First-principles data

| formula | space group | case | functional | remark | result |
|---|---|---|---|---|---|
| baddeleyite-type HfO2 | - | Cu-Si pair (Cu_i–Si_Hf), charge +1, atom: Cu with 5 O at 1.93 to 2.21 Å, 1 Si at 2.34 Å and 1 Hf at 2.80 Å, part of the defect | HSE06 ΔSCF on r²SCAN geometries | such values missed their lab check, which had only other elements | core-level Cu 2p binding-energy shift (relative to Cu on Hf's site at charge -3) 2.57 eV |
| α-quartz SiO2 | P3_221, #154 | Cu-Ge pair (Cu_i–Ge_Si), charge +1, atom: Cu with 2 O at 1.92 Å, part of the defect | PBEsol ΔSCF on r²SCAN geometries | such values missed their lab check, which had only other elements | core-level Cu 2p binding-energy shift (relative to interstitial Cu at charge +1) -0.12 eV |